DFT results

Formula & Case & Method & Remark & net charge of the adsorbed species by Bader analysis [e] & Δφ on adsorption [eV] & Highest harmonic wavenumber of the adsorbate [cm⁻¹] \\
\hline
MoCpN(CO) adsorbed on Mo(110) precovered with 10.7 O per nm² & 1.12 nm² cell & rev-vdW-DF2 & the layer rearranges into a higher form than its reference, and a lower one may exist; the layer has a lower arrangement that the search missed & -0.93 & -1.37 & 3154 \\